{"formula": "alpha-VNaO₂ (0001) surface", "xc": "r²SCAN", "surface energy [J/m^2]": 1.14}
{"formula": "Ba4P2O", "sg": "Cmce", "case": "(001) surface", "xc": "r²SCAN", "surface energy [J/m^2]": 0.51}
{"formula": "GaMnNi₂ (100) surface", "sg": "I4/mmm, tetragonal", "xc": "r²SCAN", "surface energy [J/m^2]": 1.92}
{"formula": "IrBiS (210) surface", "sg": "P2₁3, cubic", "xc": "r²SCAN", "surface energy [J/m^2]": 0.99}
{"formula": "Ba2ZnSe3", "sg": "Pnma", "case": "(102) surface", "xc": "r2SCAN+rVV10", "surface energy [J/m^2]": 0.67}
{"formula": "orthorhombic Mn2B", "sg": "Fddd", "case": "(101) surface", "xc": "r²SCAN", "surface energy [J/m^2]": 2.57}
{"formula": "Sc₄GeN₃ (10-10) surface", "sg": "P6₃/mmc, hexagonal", "xc": "r2SCAN+rVV10", "surface energy [J/m^2]": 1.68}
{"formula": "Tc2FeAl3", "sg": "Pmmm", "case": "(012) surface", "xc": "r²SCAN", "surface energy [J/m^2]": 2.06}
{"formula": "IrRu (10-10) surface", "sg": "P-6m2, hexagonal", "xc": "r²SCAN", "surface energy [J/m^2]": 3.02}
{"formula": "IrZr (131) surface", "sg": "Cmcm, orthorhombic", "xc": "r²SCAN", "surface energy [J/m^2]": 1.81}
{"formula": "Ni₄ScSi (130) surface", "sg": "Cmmm, orthorhombic", "case": "no spin", "xc": "r²SCAN", "surface energy [J/m^2]": 2.21}
{"formula": "ScBiO₃ (11-20) surface", "sg": "R3c, rhombohedral", "xc": "r²SCAN", "remark": "perhaps lowered by a distortion", "surface energy [J/m^2]": 1.09}
{"formula": "HgBiSb", "sg": "C2/m", "case": "(001) surface", "xc": "r2SCAN+rVV10", "remark": "perhaps lowered by a distortion", "surface energy [J/m^2]": 0.47}
{"formula": "Ti₂Ba₃O₇ (010) surface", "sg": "Fmm2, orthorhombic", "xc": "r²SCAN", "surface energy [J/m^2]": 0.42}
{"formula": "ZnK₂SiTe₄ (110) surface", "sg": "I-42m, tetragonal", "xc": "r²SCAN", "surface energy [J/m^2]": 0.20}
{"formula": "AgO (10-1) surface", "sg": "P2₁/c, monoclinic", "xc": "r²SCAN", "surface energy [J/m^2]": 1.03}
{"formula": "Cd₄SeS₃ (110) surface", "sg": "Pmn2₁, orthorhombic", "xc": "r2SCAN+rVV10", "surface energy [J/m^2]": 0.52}
{"formula": "CrAlCa₂O₅ (110) surface", "sg": "Ima2, orthorhombic", "xc": "r²SCAN", "remark": "may be polar", "surface energy [J/m^2]": 1.92}
{"formula": "Ga₂MgS₄ (110) surface", "sg": "I-4, tetragonal", "xc": "r2SCAN+rVV10", "surface energy [J/m^2]": 0.75}
{"formula": "Ca₃NBr₃ (100) surface", "sg": "P2₁/m, monoclinic", "xc": "r2SCAN+rVV10", "surface energy [J/m^2]": 0.32}
{"formula": "Al₂GaN₃ (313) surface", "sg": "Cm, monoclinic", "xc": "r²SCAN", "surface energy [J/m^2]": 2.32}
{"formula": "O3-NaScO2", "sg": "R-3m", "case": "(10-17) surface", "xc": "r²SCAN", "surface energy [J/m^2]": 1.02}
{"formula": "FeMn₅ (111) surface", "sg": "Cmmm, orthorhombic", "xc": "r²SCAN", "surface energy [J/m^2]": 1.99}
{"formula": "Ti3NbIn2N2", "sg": "P3m1", "case": "(01-11) surface", "xc": "GGA-PBEsol", "surface energy [J/m^2]": 1.81}